Calculated properties

Task: estimate the rev-vdW-DF2 result for HfCl4 adsorbate on the clean (110) surface of molybdenum (molecular adsorbate, areal density 0.89 nm⁻²).
Answer: minimum Hf-Mo distance between adsorbate Hf and surface Mo 2.73 Å